DFT results

PET-OMat-S (machine-learned potential) gives SrCo2GeP in I4mm, tetragonal a lowest optical phonon at the zone centre (negative if imaginary) of 117.4 cm⁻¹.

DFT-PBEsol gives Rh2In2Sn in P-3m1, trigonal a lowest optical phonon at the zone centre (negative if imaginary) of 109.6 cm⁻¹.

DFT-PBEsol gives ScZrZn2 in Cmcm, orthorhombic a lowest optical phonon at the zone centre (negative if imaginary) of 57.67 cm⁻¹.

DFT-PBEsol gives MnFeAl in I4mm, tetragonal a lowest optical phonon at the zone centre (negative if imaginary) of 288.7 cm⁻¹.

DFT-PBEsol predicts that iron(II) tantalate (FeTa2O6) in C2/m, monoclinic has a lowest optical phonon at the zone centre (negative if imaginary) of -76.38 cm⁻¹.

DFT-PBEsol gives Sc2Pd4ZnIn in R-3m, rhombohedral a lowest optical phonon at the zone centre (negative if imaginary) of 62.74 cm⁻¹.

DFT-PBEsol predicts that Mn2FeGe in F-43m, cubic (remark: doubtful) has a lowest optical phonon at the zone centre (negative if imaginary) of 232.2 cm⁻¹.

DFT-PBEsol predicts that Sr2GeAsSb in P-1, triclinic (remark: doubtful: it relaxed to a cell whose proportions differ from the given one's by over 8%) has a lowest optical phonon at the zone centre (negative if imaginary) of 28.92 cm⁻¹.

DFT-PBEsol predicts that Fe2NiGa in I4/mmm, tetragonal has a lowest optical phonon at the zone centre (negative if imaginary) of 176.2 cm⁻¹.

PET-OMat-S (machine-learned potential) predicts that MoSn5 in I4/mcm, tetragonal has a lowest optical phonon at the zone centre (negative if imaginary) of 44.23 cm⁻¹.

DFT-PBEsol predicts that CaRh2GaSi in I4mm has a lowest optical phonon at the zone centre (negative if imaginary) of 152.7 cm⁻¹.

EAM (force field) predicts that Co3PdNi in Cmcm, orthorhombic has a lowest optical phonon at the zone centre (negative if imaginary) of 52.25 cm⁻¹.

DFT-PBEsol predicts that Zr2ZnIn in I4/mmm has a lowest optical phonon at the zone centre (negative if imaginary) of 132.2 cm⁻¹.

PET-OMAD-S+D3(BJ) (machine-learned potential) predicts that Sb6STe8 in Cm has a lowest optical phonon at the zone centre (negative if imaginary) of 51.10 cm⁻¹.

PET-OMat-S (machine-learned potential) gives Mo3Co2NiSi3 in P3m1, trigonal a lowest optical phonon at the zone centre (negative if imaginary) of 75.34 cm⁻¹.

DFT (r2SCAN) gives Mn2ZnC in R3m, rhombohedral (remark: doubtful) a lowest optical phonon at the zone centre (negative if imaginary) of 109.0 cm⁻¹.

MACE-MPA-0 (machine-learned potential) predicts that TiSiC2 in P-4m2, tetragonal has a lowest optical phonon at the zone centre (negative if imaginary) of 119.0 cm⁻¹.

DFT-PBEsol gives Ti4MoC4 in I4/m, tetragonal a lowest optical phonon at the zone centre (negative if imaginary) of 184.3 cm⁻¹.

DFT-PBEsol gives Ti4GaAlN2 in P-6m2 a lowest optical phonon at the zone centre (negative if imaginary) of 105.4 cm⁻¹.

MACE-MPA-0 (machine-learned potential) gives CaLaAgSe3 in P21/m, monoclinic a lowest optical phonon at the zone centre (negative if imaginary) of 42.71 cm⁻¹.

MACE-MPA-0 (machine-learned potential) predicts that Pt2Pd8Sn in C2/m, monoclinic has a lowest optical phonon at the zone centre (negative if imaginary) of 78.75 cm⁻¹.

DFT-PBEsol predicts that CuClI in P-1, triclinic has a lowest optical phonon at the zone centre (negative if imaginary) of 38.21 cm⁻¹.

DFT-PBEsol predicts that CoNi3 in P4/mmm, tetragonal has a lowest optical phonon at the zone centre (negative if imaginary) of 163.1 cm⁻¹.

PET-OMat-S (machine-learned potential) predicts that Ta5Sn in Cmmm, orthorhombic has a lowest optical phonon at the zone centre (negative if imaginary) of 65.14 cm⁻¹.

SevenNet-0 (machine-learned potential) predicts that Co4PtNi8 in C2/m, monoclinic has a lowest optical phonon at the zone centre (negative if imaginary) of 68.70 cm⁻¹.

DFT-PBEsol predicts that TiTaC in P3m1, trigonal has a lowest optical phonon at the zone centre (negative if imaginary) of 168.8 cm⁻¹.

DFT-PBEsol gives Sr2CaAu in Pnma, orthorhombic a lowest optical phonon at the zone centre (negative if imaginary) of 25.07 cm⁻¹.

PET-OMat-S (machine-learned potential) gives PdNi2 in P-3m1, trigonal a lowest optical phonon at the zone centre (negative if imaginary) of 59.73 cm⁻¹.

PET-OMAD-S (machine-learned potential) predicts that Ba6Mg5Ag in Cmmm, orthorhombic has a lowest optical phonon at the zone centre (negative if imaginary) of 12.17 cm⁻¹.

DFT-PBEsol gives V2Al3 in P4/m, tetragonal a lowest optical phonon at the zone centre (negative if imaginary) of 162.2 cm⁻¹.

DFT-PBEsol gives Pt3Ag5 in P4/mmm, tetragonal a lowest optical phonon at the zone centre (negative if imaginary) of 40.59 cm⁻¹.

DFT-PBEsol gives NbNi4Al5 in P4/mmm, tetragonal a lowest optical phonon at the zone centre (negative if imaginary) of 90.94 cm⁻¹.